Computed values

Task: estimate the r2SCAN result for a (100) film of FePt2Ni (about 9 Å thick, with Mn for the outermost Fe).
Answer: D(E) averaged from about 0.2 eV below to about 0.2 eV above E<sub>F</sub> 0.743 states/eV per atom, spin polarisation in the vicinity of the Fermi level -40.78 % and largest single-site spin moment (m<sub>max</sub>) 4.277 μB

Task: estimate the PBEsol result for ordered Ba<sub>0.5</sub>Ca<sub>0.5</sub>F [R-3m].
Answer: bulk elastic modulus 41 GPa

Task: estimate the r2SCAN result for tin at the bismuth position (Sn<sub>Bi</sub>) in MnBiNbO<sub>5</sub> [P1] (site fraction 1/4) (remark: doubtful).
Answer: calculated largest E<sub>g</sub> near the Fermi energy 1.077 eV

Task: estimate the LDA result for Cs2NbClI5 [I4mm].
Answer: D(E) averaged from about 0.4 eV below to about 0.4 eV above E<sub>F</sub> 0.788 states/eV per atom

Q: What does HISS give for the (010) surface of Sc2BiSbO8 [Cmmm] (6.9 Å film)?
A: The calculated bandgap is 3.5 eV.

Task: estimate the r2SCAN+rVV10 result for CoPdNi(100) surface [C2/m] (thickness t = 21.3 Å).
Answer: net spin moment 1.0 Bohr magnetons per atom

Q: What does PBEsol give for Ba<sub>5</sub>SnS<sub>6</sub> [C2/m]?
A: The mean atomic volume is 30 Å³ per atom.

Q: What does N12 give for Sc<sub>3</sub>Ga<sub>4</sub>Ge<sub>2</sub>(10-10) surface [P-62m] (thickness t = 17.8 Å)?
A: The D(E) averaged from about 0.2 eV below to about 0.2 eV above E<sub>F</sub> is 0.564 states/eV per atom.

Task: estimate the r2SCAN+SOC result for Zr4Sb2AsP [P-3m1].
Answer: D(E) averaged from about 0.4 eV below to about 0.4 eV above E<sub>F</sub> 0.307 states/eV per atom

Task: estimate the r2SCAN result for Ru<sub>2</sub>FeAl [R-3m].
Answer: D(E) averaged from about 0.4 eV below to about 0.4 eV above E<sub>F</sub> 0.547 states/eV per atom and largest single-site spin moment (m<sub>max</sub>) 3.057 μB

Task: estimate the PBEsol result for a neutral Sb vacancy (site 2 of 2) in Al3PAsSb [C222] (72-atom cell).
Answer: calculated largest E<sub>g</sub> near the Fermi energy 0.793 eV and calculated E<sub>gap</sub> (HOMO-LUMO) 0.000 eV

Task: estimate the optB88-vdW result for nitrogen at the oxygen position (N<sub>O</sub>) in SrLa<sub>2</sub>AlO [P2/m] (site fraction 1/6) (remark: doubtful: it includes the strain energy of another functional's geometry).
Answer: energy of substitution 2.7 eV

Task: estimate the r2SCAN result for Ag3Te [P63/mmc].
Answer: mean atomic volume 21 Å³ per atom

Task: estimate the PBEsol result for a sheet of VCdI4.
Answer: calculated largest E<sub>g</sub> near the Fermi energy 0.292 eV and calculated E<sub>gap</sub> (HOMO-LUMO) 0.292 eV

Task: estimate the mBEEF result for Ta<sub>2</sub>W(001) surface [I4/mmm] (thickness t = 14.6 Å).
Answer: D(E) averaged from about 0.2 eV below to about 0.2 eV above E<sub>F</sub> 0.831 states/eV per atom

Task: estimate the r2SCAN+D3(BJ) result for Bi<sub>2</sub>Ti<sub>2</sub>O<sub>7</sub>(110) surface [C2/m] (thickness t = 16.7 Å).
Answer: surface energy per unit area 0.7 J/m^2

Task: estimate the r2SCAN result for FePt<sub>3</sub>Ni<sub>4</sub> [Immm].
Answer: lattice constant a 3.627 Å, lattice parameter b 3.774 Å, c-axis lattice parameter 14.84 Å, density 14.32 g cm⁻³, mean NN distance 2.553 Å and shortest interatomic distance 2.519 Å

Q: What does HSE06 give for MgYbGa<sub>4</sub>(11-20) surface [P-6m2] (thickness t = 10.9 Å) (remark: doubtful: it includes the strain energy of another functional's geometry)?
A: The surface energy per unit area is 1.0 J/m^2.

Q: What does r2SCAN+D3(BJ) give for Hf<sub>4</sub>ZrS<sub>5</sub>Se<sub>5</sub> [Cm] (remark: doubtful)?
A: The electron effective mass m* is 0.60 mₑ.

Q: What does AM05 give for Ba2LaAu [P4mm]?
A: The D(E) averaged from about 0.4 eV below to about 0.4 eV above E<sub>F</sub> is 1.195 states/eV per atom.

Q: What does r2SCAN+SOC give for the (100) surface of Ca2Ag [I4/mmm] (3.7 Å film) (remark: doubtful)?
A: The D(E) averaged from about 0.2 eV below to about 0.2 eV above E<sub>F</sub> is 0.607 states/eV per atom.

Q: What does r2SCAN give for the (110) surface of Zr2Ru3PdSi3 [Amm2] (3.5 Å film)?
A: The mean NN distance is 2.391 Å, the extent of the slab's atomic coordinates along the surface normal is 2.860 Å and the shortest interatomic distance is 2.313 Å.

Q: What does MACE-MPA-0 (machine-learned potential) give for a neutral zirconium vacancy (V<sub>Zr</sub>) in ZrIrIn<sub>5</sub> [P4/mmm] (28-atom cell, chemical potentials of the pure elements)?
A: The E<sub>f</sub> is 0.7 eV.

Q: What does rMS-RPBEl give for a neutral calcium vacancy (V<sub>Ca</sub>) in Ca<sub>2</sub>Zn<sub>2</sub>SiGe [P-6m2] (24-atom cell, chemical potentials of the pure elements) (remark: doubtful: it includes the strain energy of another functional's geometry)?
A: The E<sub>f</sub> is 3.2 eV.

Q: What does HSE06 give for fluorine at the oxygen position (F<sub>O</sub>) (5-fold site) in Rb<sub>2</sub>Sb<sub>2</sub>Al<sub>2</sub>O<sub>7</sub> [P-3m1] (site fraction 1/14)?
A: The calculated largest E<sub>g</sub> near the Fermi energy is 1.861 eV, the calculated E<sub>gap</sub> (HOMO-LUMO) is 1.565 eV and the total spin moment m<sub>s</sub> of the cell is 1 μB.

Task: estimate the HSE06 result for TaSn2 [P6422].
Answer: D(E) averaged from about 0.2 eV below to about 0.2 eV above E<sub>F</sub> 0.410 states/eV per atom

Task: estimate the Stillinger-Weber (force field) result for Zn<sub>11</sub>CdS<sub>2</sub>Se<sub>10</sub> [R3] (large pair separation) (remark: doubtful: the cell isn't fully relaxed).
Answer: energy change ΔE on forming the pair from isolated defects 0.026 eV

Task: estimate the r2SCAN result for MgY<sub>2</sub>Au(110) surface [P4/mmm] (thickness t = 12.9 Å).
Answer: surface energy per unit area 1.1 J/m^2

Q: What does DD-RSH-CAM give for Se substituting for I (site 3 of 3) in CuInBrI3 [P1] (1 in 15)?
A: The calculated E<sub>gap</sub> (HOMO-LUMO) is 3.901 eV, the total spin moment m<sub>s</sub> of the cell is 1 μB and the largest single-site spin moment (m<sub>max</sub>) is 0.803 μB.

Q: What does r2SCAN+D3(BJ)-ATM give for cerium at the titanium position (Ce<sub>Ti</sub>) in anti-rutile Ti<sub>2</sub>N (x_Ce = 6.25%)?
A: The D(E) averaged from about 0.4 eV below to about 0.4 eV above E<sub>F</sub> is 0.620 states/eV per atom.

Q: What does r2SCAN give for Ti3Ge [Pm-3n]?
A: The lattice constant a is 5.032 Å.

Task: estimate the HSE06 result for TaPt<sub>2</sub>(001) surface [Immm] (thickness t = 12.7 Å).
Answer: D(E) averaged from about 0.2 eV below to about 0.2 eV above E<sub>F</sub> 0.685 states/eV per atom